DFT results

## CeCu2Si2 in No. 139, (100)-oriented surface, 6.0-Å-thick slab
LDA results
work function: 4.20 eV